DFT results

1. hydroxyl-covered anatase TiO₂(001) with a terminal OH density of 4.7 × 10¹⁴ cm⁻², surface Ti atom (bonded to 5 O, and to N of the adsorbate; 1.5 Å below the adsorbate-free surface's top heavy atom; one of 2 alike) beside the adsorbed product of the step O-H* + Zr(NMe2)4 → O-Zr(NMe2)3* + HNMe2, coverage 0.78 per nm²: PBEsol ΔSCF on r2SCAN+rVV10 geometries (remark: its lab check passed, but had no case like this; the real surface's full reconstruction is left out; the product may have lower forms; less sure, as electrons probably drifted into a level that the hole pulls down; less sure for a transition metal in a compound) ΔBE(Ti 2p3/2) vs. the substrate peak -0.33 eV